Compound, System, Functional, E_surf [J/m²]
B2 iron monoaluminide(110), 4.0 Å film, PET-OMat-S (machine-learned potential), 1.7